Simulation summary

- InP3O9 (space group No. 9): DFT-r2SCAN number of 2p electrons per oxygen atom in filled states 5.0, occupied O 2p band center relative to the valence band maximum -2.69 eV